Computed values

ZrMnSiH (space group P4/nmm); DFT (PBE); compression modulus: 154 GPa
SnHg₂Se₄ (space group Pmn2₁); r2SCAN+rVV10; compression modulus: 30 GPa
Rb2NiF6 (space group Fm-3m); r2SCAN+rVV10; compression modulus: 26 GPa
caesium nickel bromide (CsNiBr₃) (space group P6₃/mmc); r2SCAN+rVV10; compression modulus: 28 GPa
silver plumbite (Ag₂PbO₂) (space group C2/c); r2SCAN+rVV10; compression modulus: 55 GPa
B₃₂O₂₇S₁₄ (space group P1); r2SCAN+rVV10; compression modulus: 56 GPa
InAuLa (space group P6̄m2); DFT (r2SCAN); compression modulus: 71 GPa
calcium superoxide (Ca(O₂)₂) (space group C2/m); r2SCAN+rVV10; compression modulus: 74 GPa
In₂RhLi (space group Fm3̄m); DFT (r2SCAN); compression modulus: 104 GPa
Li2SrGeTe4 (space group I-42m); r2SCAN+rVV10; compression modulus: 30 GPa
LaIr3 (space group R-3m); DFT (r2SCAN); compression modulus: 198 GPa
GaCo₂Ca₂C (space group Immm); DFT (r2SCAN); compression modulus: 86 GPa
Be₂PrSi₂ (space group I4/mmm); DFT (PBE); compression modulus: 94 GPa
AlGaNi₃ (space group R3̄m); DFT (r2SCAN); compression modulus: 185 GPa
CsTl2VO4 (space group P21/m); r2SCAN+rVV10; compression modulus: 23 GPa
Ir₆Os₃Gd₂B₆ (space group P6/mmm); DFT (r2SCAN); compression modulus: 258 GPa